Task: estimate the r2SCAN result for rhombohedral intermetallic La2NiIr3 (R-3m, rhombohedral).
Answer: mean Bader basin volume (La) 18.6 Å³, mean Bader basin volume (Ni) 13.0 Å³ and mean Bader basin volume (Ir) 19.9 Å³

Task: estimate the r2SCAN result for tetragonal intermetallic YHf2Ru3 (P4/mmm, tetragonal).
Answer: bulk modulus 174 GPa

Task: estimate the r²SCAN+rVV10 result for triclinic potassium thallium uranium sulfide K3Tl2US6 (P-1, triclinic).
Answer: nearest neighbours (U–S) 2.53 Å, nearest neighbours (Tl–S) 2.78 Å and nearest neighbours (K–S) 3.06 Å

Q: What does r2SCAN give for monoclinic ordered Mg0.5Cd0.5GeO3 (C2/c, monoclinic)?
A: The calculated band gap is 2.63 eV.